DFT results

We ran HSE06 on the neutral Ta vacancy (site 1 of 3) in Ta₃Mo₃C₄ (space group P4mm) (relative to the pure elements, supercell of 40 atoms) (remark: doubtful: it includes the strain energy of another functional's geometry) and found that its formation energy is 4.73 eV.

We ran r2SCAN+D3(BJ)-ATM on a neutral native N interstitial in Zr₅TiN₆ (space group P-3m1) (relative to the pure elements, supercell of 36 atoms) and found that its formation energy is 2.87 eV.